crystal; system; functional; remark; favoured charge state with the Fermi energy at the 4H-SiC VBM [e]; stable charge state at the CBM of 4H-SiC [e]
Si dangling bond with three O neighbors and an added S atom near the polar 4H-SiC/SiO2 interface; depth 4.6 Å from interface 1 into amorphous SiO2, 4H-SiC Si face (0001); TASK; "one site in one model; shallow levels aren't counted; a lower structure may be missing"; 0.00; -1